First-principles data

Q: What does r2SCAN molecular dynamics give for one impact of a neutral 15 eV He atom on bare W(100) (incident along the normal, on a line that passes 1.45 Å from W at the top and 1.70 Å from W at the top, slab at 0 K) (remark: not checked against measurements; one trajectory, not a mean)?
A: The number of the slab's bonds left broken is 0.00.

Q: What does r2SCAN molecular dynamics give for one impact of a neutral 14.3 eV Xe atom on clean Pt(111) (incidence angle 45° from the surface normal, impact parameters 1.84 and 1.91 Å to two top-layer Pt atoms, slab at 0 K) (remark: not checked against measurements; one trajectory, not a mean)?
A: The number of the slab's bonds left broken is 0.00.

Q: What does r2SCAN molecular dynamics give for one impact of a neutral 50 eV Ar atom on Si(100)-2×1 fully covered by Cl-Si-Si-Cl dimers (incident at 75° from the normal, on a line that passes 1.52 Å from Cl 1.9 Å above the top and 0.90 Å from Cl 1.9 Å above the top, slab at 0 K) (remark: not checked against measurements; one trajectory, not a mean)?
A: The number of the slab's bonds left broken is 0.00.